Formula & Symmetry & System & Theory & Remark & Result & measured \\
\hline
rhombohedral Co2NiAl & R3m, No. 160 & (11-20) face, slab thickness = 6.4 Å & DFT (PBEsol) & - & net spin moment 0.80 Bohr magnetons per atom & - \\
rhombohedral Ir & R-3m, No. 166 & (0001) face, slab thickness = 13.3 Å & r²SCAN+SOC & - & work function 5.50 eV & Ir (fcc, Fm-3m): work function = 5.27 eV \\
Co5Pt7 & Cm & Ni substituting for Co (site 4 of 5), 1 in 15 & r2SCAN meta-GGA & - & unit-cell edge length a 11.32 Å; lattice parameter b 3.816 Å; c 8.501 Å; avg. dopant–NN distance (12 neighbors) 2.617 Å; volume change per atom -0.320 % & - \\
rhombohedral TiMoC2 & R-3m, No. 166 & (10-10) face, slab thickness = 3.5 Å & PET-OMat-S (machine-learned potential) & - & surface energy per unit area 2.48 J/m² & - \\
hexagonal ScAuGa & P-6m2, No. 187 & neutral point defect V_Sc (site 1 of 2), 36-site supercell, all Δμ = 0 relative to the elemental phases & r²SCAN+SOC & doubtful: it includes the strain energy of another functional's geometry & E_f 2.73 eV & - \\
orthorhombic Nb2N3 & Pnma, No. 62 & - & r2SCAN meta-GGA & - & calculated E_gap 0.00 eV & - \\
tetragonal ordered Ti2Mo0.5W0.5Cr3 & I4/mmm, No. 139 & - & BEEF-vdW & - & average volume per atom 13.9 Å3/atom & - \\
Rb2Mg3GeP4 & C222 & S substituting for P, 1 in 16 & DFT (PBEsol) & doubtful: the cell isn't fully relaxed & ΔE_sub -1.11 eV & - \\
tetragonal Hf2Au2In & P4_2/mnm, No. 136 & - & r²SCAN+rVV10 & - & N(E) within ~0.4 eV of EF 0.512 states/eV per atom & - \\
orthorhombic MgLa2Cu4Si3 & C222, No. 21 & point defect Zn_Si (5-fold site), site fraction 1/9 & DFT-LDA & doubtful: it includes the strain energy of another functional's geometry & ΔE_sub 1.01 eV & - \\
NiCu3 & P4/mmm & Li substituting for Cu (next to 8 Cu and 4 Ni), 1 in 24 & r2SCAN meta-GGA & - & N(E) within ~0.4 eV of EF 0.691 states/eV per atom & - \\
B20 NiSi & P213 & Au substituting for Si, 1 in 16 & AM05 & doubtful: it includes the strain energy of another functional's geometry & ΔE_sub 0.03 eV & - \\
rhombohedral ordered InP0.8As0.2 & R-3m, No. 166 & (11-20) face, slab thickness = 3.9 Å & r²SCAN+SOC & - & work function 4.63 eV & - \\
TiSSe & - & sheet & GFN1-xTB (tight binding) & - & calculated HOMO-LUMO energy gap ΔEHL 0.078 eV & - \\
rhombohedral SrAu4CuGa2 & R-3m, No. 166 & - & DFT (PBEsol) & - & elastic stiffness constant C33 93.66 GPa; elastic stiffness constant C44 20.18 GPa; VRH Poisson's ratio 0.365; polycrystalline longitudinal elastic wave velocity vl 3.161 km/s; polycrystalline shear wave velocity 1.456 km/s; Debye characteristic temperature from elastic data 182.8 K & - \\
hexagonal Ca2RhZn3 & P6_3/mmc, No. 194 & (10-10) face, slab thickness = 4.6 Å & r2SCAN meta-GGA & - & surface energy per unit area 0.80 J/m² & - \\
orthorhombic WAs2 & Cmc2_1, No. 36 & (010) face, slab thickness = 17.6 Å & DFT (PBEsol) & - & N(E) within ~0.2 eV of EF 0.385 states/eV per atom & - \\
CaFeCoC2 & I-4m2 & - & r2SCAN meta-GGA & - & N(E) within ~0.4 eV of EF 0.402 states/eV per atom & - \\
trigonal PtCu2Al2 & P3m1, No. 156 & neutral point defect Cu_Al (9-fold site), 30-site supercell, all Δμ = 0 relative to the elemental phases & r²SCAN+SOC & doubtful: it includes the strain energy of another functional's geometry & E_f 1.27 eV & - \\
monoclinic In5GaAs2Sb4 & C2, No. 5 & - & DFT (PBEsol) & - & lowest optical phonon frequency at Γ (imaginary shown as negative) 38.80 1/cm & - \\
monoclinic ordered ZnSiAs1.5Sb0.5 & C2, No. 5 & point defect Ge_Sb, site fraction 1/4 & mBJ & doubtful: the moment doesn't fit the electron count, so bands are partly filled on this k-mesh & total spin moment per cell 0.811 Bohr magnetons; highest spin moment of any atom 0.191 Bohr magnetons & - \\
tetragonal ZrAl2Si & I4/mmm, No. 139 & - & SG4 & - & N(E) within ~0.4 eV of EF 0.366 states/eV per atom & - \\
SrCuO2 & Cmcm & W substituting for Cu, 12.5% W & r2SCAN meta-GGA & - & N(E) within ~0.4 eV of EF 0.192 states/eV per atom & - \\
Sc2Al3Ge2 & - & (100) film, thickness: approx. 10 Å, indexing: ordered cell, substitution: In for outermost Al & r2SCAN meta-GGA & - & N(E) within ~0.2 eV of EF 0.445 states/eV per atom & - \\
BaSO4 & Pnma & (001) surface, 10.7 Å film & DFT (PBEsol) & - & electron affinity χ 1.27 eV & - \\
orthorhombic ScPtAl & Pnma, No. 62 & (001) face, slab thickness = 7.5 Å & DFT (PBEsol) & - & N(E) within ~0.2 eV of EF 0.613 states/eV per atom & - \\
hexagonal ScOsGe & P-62m, No. 189 & (10-10) face, slab thickness = 6.0 Å & r2SCAN meta-GGA & - & work function 4.01 eV & - \\
rock-salt InP & Fm-3m, No. 225 & point defect Au_In, site fraction 1/27 & r2SCAN meta-GGA & - & ΔE_sub 0.82 eV & - \\
PtCu3 & I4/mmm & (100) surface, 9.3 Å film & HSE06 hybrid DFT & - & calculated E_gap 0.00 eV & bulk PtCu3 (disordered fcc (A1), Fm-3m): band gap = 0 eV (metallic, no gap) \\
CuIn4 & P4/nbm & (001) surface, 5.8 Å film & DFT (PBEsol) & - & surface energy per unit area 0.48 J/m² & - \\
PdNi2Al3 & P4/mmm & (110) surface, 10.3 Å film & HSE06 hybrid DFT & doubtful: it includes the strain energy of another functional's geometry & surface energy per unit area 1.60 J/m² & - \\
orthorhombic MgTe2 & Pnnm, No. 58 & (010) face, slab thickness = 17.6 Å & DFT-LDA & - & electron affinity χ 4.37 eV & - \\